Calculated properties

Compound; Space group; System; Method; Remark; Result
Al3PN2; Cmc2_1, No. 36; -; DFT (PBE); doubtful; hole mass (harmonic mean over directions) 1.676 m_e
Sb2Ge3O9; P6_3/m, No. 176; -; rev-vdW-DF2; -; hole mass (harmonic mean over directions) 1.585 m_e
1T-HfS2; P-3m1, No. 164; atomically thin sheet, 3 layers thick; DFT (PBE); -; hole mass (harmonic mean over directions) 0.266 m_e
ordered In0.25Ga0.25Al0.5Sb; I-42m, No. 121; -; DFT (PBEsol); -; "hole mass (harmonic mean over directions) 0.092 m_e; shear modulus (Hill average) 27.06 GPa; Young's modulus (Hill average) 68.91 GPa; highest zone-centre vibration of the computed cell 315.7 cm⁻¹; energy of mixing from GaAlSb2 and InAlSb2 in the P-4m2 structure -1.191 meV/atom; Poisson's ratio (Hill average) 0.273"
ordered Sn2.5Ge0.5N4; Pm, No. 6; -; DFT (PBEsol); doubtful: the gap is so narrow that the bands may be inverted; hole mass (harmonic mean over directions) 2.141 m_e
2H-MoTe2; -; atomically thin sheet, thickness 1 layer; DFT (PBEsol); -; hole mass (harmonic mean over directions) 0.693 m_e
MgScGaO4; R3m; -; DFT (PBE); doubtful; hole mass (harmonic mean over directions) 1.465 m_e
BaNbSbO6; P312; -; revPBE; -; "hole mass (harmonic mean over directions) 2.130 m_e; highest zone-centre vibration of the computed cell 672.6 cm⁻¹"
ordered In0.5Al1.5O3; Cm, No. 8; -; PBE+D3(BJ); -; hole mass (harmonic mean over directions) 3.056 m_e
CsRbTl2Bi4O8; C2; -; DFT-LDA; doubtful: it relaxed to a cell whose proportions differ from the given one's by over 8%; "hole mass (harmonic mean over directions) 1.183 m_e; energy of mixing from RbTlBi2O4 and CsTlBi2O4 in the C2 structure 1.936 meV/atom"
AlGa3In2P6; C2, No. 5; -; DFT (PBE); -; hole mass (harmonic mean over directions) 0.204 m_e
GeLu2TiO6; R3; -; optB88-vdW; doubtful; hole mass (harmonic mean over directions) 2.272 m_e